| compound | space group | case | experiment | theory | remark | result |
|---|---|---|---|---|---|---|
| Cr5Si3 | I4/mcm, #140 | (1 1 2)-oriented surface, NSP calculation | - | GGA-PBEsol | - | work function 4.43 eV |
| Pr3TmO6 | R-3, #148 | - | - | HSE | 4f levels left out | calculated min. direct gap 5.54 eV; calculated Eg (with SOC) 5.46 eV |
| BaSiF6 | R-3m | - | density = 4.279 g/cm³ (288 K) | HSE | - | calculated min. direct gap 10.04 eV; calculated Eg (with SOC) 10.04 eV; theoretical density 4.35 g/cc; E_compound − E_competing phases -121 meV atom⁻¹ |
| La5Te3 | Pnma, #62 | (1 1 1)-oriented surface | - | r²SCAN | - | work function 2.88 eV |